Simulation summary

Compound  Symmetry  Method  Correction by diffusion Monte Carlo to the cohesive energy [eV per atom]
zinc-blende BeS  #216  diffusion Monte Carlo on cohesion (with LDA's fixed nodes, against r2SCAN+rVV10)  -0.31